Calculated properties

compound & space group & method & result \\
\hline
CoFe$_3$YLu & P6$_3$mc & r²SCAN & volume 16.1 Å³ per atom \\
Ba$_5$B$_3$O$_9$Br & C222$_1$ & an optimally tuned hybrid with spin-orbit coupling & calculated band gap 6.75 eV \\